First-principles data

r2SCAN+rVV10 + SOC predicts that Mg substitutional at the Sn site of freestanding single-layer 1T-SnS$_2$ (remark: such values missed their lab check) has a transition level above valence band (0/-2) of 1.41 eV, a transition level below conduction band (0/-2) of 0.55 eV and a transition level relative to the vacuum level (0/-2) of -5.70 eV.

HSE predicts that interstitial Al in Pb2ZrTiO6 (R3m) (remark: not converged with the cell's size; a lower state may be missing; a charge may not be stable; the host's gap is unsure; this method missed its lab check) has a transition level above valence band (+2/+1) of 3.37 eV and a transition level below conduction band (+2/+1) of 0.55 eV.